Simulation summary

crystal & space group & case & method & remark & step dipole moment per repeat unit (positive when it reduces the work function) [D] \\
\hline
cubic Co & Fm3̄m, no. 225 & {100}-microfaceted close-packed step (A step) on the (111) surface, no reconstruction, monolayer-high, from the (557) vicinal surface with 12.0 Å wide terraces & GGA-PBEsol & such dipoles came out smaller than the few measured ones & 0.227 \\